crystal; symmetry; case; theory; remark; computed band gap [eV]; experiment
NaLiMnIBr3; P1; -; DFT-r2SCAN; -; 3.47; -
GeSi5; R32; -; DFT-PBEsol; -; 0.29; -
PtAl3; Pnma; (100) surface, 3.4 Å film; DFT-PBEsol; -; 0.00; -
orthorhombic YFeO3; Pnma; (001) surface, 7.7 Å film; DFT-r2SCAN; -; 0.60; bulk YFeO3 (Pnma): band gap = 2.6 eV
Zr2MoSi6; C222; (001) surface, 20.0 Å film; DFT-PBEsol; -; 0.00; -
Hg2Zn3SeTe4; R3m; (11-20) surface, 8.7 Å film; HISS; -; 2.13; -
CaRuO3; R-3c; (11-20) surface, 5.5 Å film; DFT-HSE06; doubtful: the run may have ended in a false, metastable or unconverged electronic or spin state; 1.39; bulk CaRuO3 (Pnma): band gap = 0 eV (a metal, no gap)
HfTiNbMn3; I4/mmm; -; DFT-PBEsol; -; 0.00; -
KIrS2; R3m; (11-20) surface, 16.6 Å film; HISS+SOC; -; 1.83; -
Sc2Hf3N4; P-3m1; (10-10) surface, 11.0 Å film; DFT-HSE06; -; 0.00; -
ScIBr; P21/m; 2D form, 1 layer; HSE06+D3(BJ); -; 0.00; -
Cs4TlCl5; I4; (110) surface, 15.1 Å film; N12; -; 3.74; -
Cs2K2CdAsP; R3m; -; DD-r2SCANH; -; 1.74; -
Zr2CoNiGe2; Pmc21; -; DFT-HSE06; -; 0.00; -
GeAs2Te4; R-3m; 2D form, 1 layer; r2SCAN+rVV10; -; 0.57; -
LiCuAl2Se4; I-42m; -; WC; -; 1.34; -